| crystal | symmetry | system | theory | remark | result |
|---|---|---|---|---|---|
| Br6K2V (111) surface | Fm-3m | film 17.6 angstroms in thickness | GGA-PBEsol | - | average DOS within approximately ±0.2 eV of the Fermi level 0.700 states/eV per atom; spin polarization ratio near the Fermi energy 100 %; maximum spin magnetic moment on a single atom 1.060 μB |
| AsLa2Se (001) surface | I4_1/amd | film 6.1 angstroms in thickness | GGA-PBEsol | - | average DOS within approximately ±0.2 eV of the Fermi level 0.506 states/eV per atom |
| Ag5Zr3 | - | (110) film, around 7 Å in thickness | MS1 | - | average DOS within approximately ±0.2 eV of the Fermi level 0.677 states/eV per atom |
| HfTi2Si2 | P4/mbm | - | N12 | - | average DOS within approximately ±0.2 eV of the Fermi level 0.805 states/eV per atom |
| Ge2MgSc2 (101) surface | P4/mbm | film 12.0 angstroms in thickness | r²SCAN | - | average DOS within approximately ±0.2 eV of the Fermi level 0.420 states/eV per atom |
| ScAu2AgGa2 | P-3m1 | (11-20) surface, 8.9 Å film | GGA-PBEsol | - | average DOS within approximately ±0.2 eV of the Fermi level 0.520 states/eV per atom |
| MoV4 | - | (0001) film, ~9 Å slab cut parallel to {111} of the cubic parent structure, with Ti occupying the outermost V sites | r²SCAN | doubtful | average DOS within approximately ±0.2 eV of the Fermi level 0.891 states/eV per atom; spin polarization ratio near the Fermi energy 14.01 %; maximum spin magnetic moment on a single atom 1.171 μB |
| Al2Mo (001) surface | Cmcm | film 5.5 angstroms in thickness | GGA-PBEsol | - | average DOS within approximately ±0.2 eV of the Fermi level 0.944 states/eV per atom |
| RhPdAgIn | F-43m | (110) surface, 9.0 Å film | r²SCAN | - | average DOS within approximately ±0.2 eV of the Fermi level 0.353 states/eV per atom |
| B11 AuTi (100) surface | P4/nmm | film 6.6 angstroms in thickness | MS-B86bl | - | average DOS within approximately ±0.2 eV of the Fermi level 1.045 states/eV per atom |
| FeGaPt3 (010) surface | C2/c | film 14.5 angstroms in thickness | r²SCAN | - | average DOS within approximately ±0.2 eV of the Fermi level 0.582 states/eV per atom; spin polarization ratio near the Fermi energy -42.84 %; maximum spin magnetic moment on a single atom 3.448 μB |
| Au2AgZn | R-3m | (11-20) surface, 8.6 Å film | HSE | doubtful | average DOS within approximately ±0.2 eV of the Fermi level 0.207 states/eV per atom |
| RbO2 | C2/c | (010) surface, 9.0 Å film | GGA-PBEsol | - | average DOS within approximately ±0.2 eV of the Fermi level 1.636 states/eV per atom |
| Al3Cu2Rh (101) surface | P4/mmm | film 11.4 angstroms in thickness | rev-vdW-DF2 | - | average DOS within approximately ±0.2 eV of the Fermi level 0.325 states/eV per atom |
| Pt4Cu3Al3 | P3m1 | (11-20) surface, 8.3 Å film | WC | - | average DOS within approximately ±0.2 eV of the Fermi level 0.357 states/eV per atom |
| Hf2Ir3Mg (101) surface | P4/mmm | film 9.0 angstroms in thickness | GGA-PBEsol | - | average DOS within approximately ±0.2 eV of the Fermi level 0.518 states/eV per atom |